First-principles data

Calculations on interstitial O near the interface of amorphous ZrO2 on amorphous Al2O3 (4.9 Å into the amorphous Al2O3 from interface 1, bonded to 2 Al + 1 O at charge +2, bonded to 4 Al at charge -2) with DFT-r2SCAN (remark: one site in one model; a metastable level in HSE06; includes a wider rearrangement of the stack; not converged with the cell's size; the same calculation in HSE06 missed its lab check) yield a (0/-1) charge transition level above the VBM of amorphous ZrO2 of 1.25 eV and a (-1/-2) charge transition level above the VBM of amorphous ZrO2 of 1.11 eV.
With HISS, we obtain for an O vacancy near the interface of amorphous ZrO2 on amorphous SiO2 (2.0 Å into the amorphous ZrO2 from interface 2, at a site bonded to 3 Zr) (remark: one site in one model; a metastable level in HSE06; the glass itself may hold the carrier; not converged with the cell's size; the same calculation in HSE06 missed its lab check) a (+1/0) charge transition level above the VBM of amorphous ZrO2 of 5.23 eV.